{"formula": "Rb2TiF6", "sg": "P63mc", "xc": "DFT-r2SCAN", "nearest-neighbour bond length d(Ti–F) [Å]": 1.87, "nearest-neighbour bond length d(Rb–F) [Å]": 2.94}
{"formula": "ordered K0.5Na0.5PuBr4", "sg": "P2/m, #10", "xc": "DFT-HSE06", "theoretical smallest direct band-gap energy E_g,dir [eV]": 3.44}
{"formula": "Sc2Pd3Sn2", "sg": "R3m", "xc": "DFT-r2SCAN", "E_f [eV per atom]": -0.88}
{"formula": "Na2MnUN4", "sg": "P2/m", "xc": "DFT-r2SCAN", "magnitude of m_s(Mn) with SOC [μB]": 2.76}
{"formula": "SrCe2PN5", "sg": "I4/mcm, #140", "xc": "DFT-r2SCAN", "m_e* [m0]": 9.80}
{"formula": "HfRh7As2", "sg": "I4/mmm, #139", "xc": "DFT-r2SCAN", "occupation n_4p per As atom": 3.3, "normalized first moment of the occupied As 4p projected density of states about E_F [eV]": -5.27}
{"formula": "Rb2Ag(BF4)F2", "sg": "P1, #1", "xc": "DFT-r2SCAN", "V/N [A^3/atom]": 17.1}
{"formula": "Cu3P", "sg": "P-3m1", "xc": "DFT-r2SCAN", "unscreened free-electron (Drude) plasma energy [eV]": 3.01, "minimum unscreened plasma energy over polarizations [eV]": 2.53, "solar-weighted absorptance of an optically thick sample [%]": 49, "luminous transmittance of a 10 nm thick film [%]": 21, "mean ε2 over 800–2500 nm (interband only, no Drude term)": 16}
{"formula": "La2AuSn8", "sg": "P4/mmm", "xc": "DFT-r2SCAN", "theoretical band-gap energy (incl. SOC) [eV]": 0.00}
{"formula": "Rb2Bi2PaS6", "sg": "C2/m, #12", "xc": "r²SCAN+rVV10 shifted to the HSE06 gap", "theoretical excess of the optical onset over the energy gap [eV]": 0.19, "lowest photon energy with direct absorption coefficient α_dir ≥ 10 μm⁻¹ [eV]": 4.42, "direct absorption coefficient at 589 nm [per μm]": 0.00, "limiting efficiency of a 0.5-micrometre-thick solar cell based on the direct absorption spectrum [%]": 12.1}
{"formula": "BaThBr6", "sg": "Pmma, #51", "xc": "r²SCAN+rVV10", "V/N [A^3/atom]": 31.0}
{"formula": "NiSn2Te2F2", "sg": "P-4m2, #115", "xc": "DFT-r2SCAN", "worst-axis ρ_0λ [×10⁻¹⁶ Ω m²]": 763}
{"formula": "Gd2UN4", "sg": "Pbam, #55", "xc": "DFT-r2SCAN", "mean Bader charge on gadolinium atoms [e]": 1.91, "mean Bader charge on uranium atoms [e]": 2.52, "mean Bader charge on nitrogen atoms [e]": -1.58}
{"formula": "GdRuIrGe2", "sg": "I-4m2, #119", "xc": "DFT-HSE06", "theoretical energy band gap [eV]": 0.00}
{"formula": "SrMg2AuGa", "sg": "I4mm", "xc": "DFT-r2SCAN", "ratio of absorption cross-section to particle volume for a small sphere suspended in water at wavelengths of 400 to 700 nm [μm²/μm³]": 25, "ratio of absorption cross-section to particle volume for a small sphere suspended in water at wavelengths of 700 to 1350 nm [μm²/μm³]": 5.9}
{"formula": "Mg14NiFeO16", "sg": "P4/mmm, #123", "xc": "r²SCAN+U shifted to the HSE06 gap", "refractive index n (λ → ∞)": 1.75, "ε_∞": 3.06, "refractive index at a wavelength of 589 nm": 1.77, "long-wavelength Δn": 0.017, "double refraction for 589 nm light": 0.021, "Abbe number (ν_d)": 50}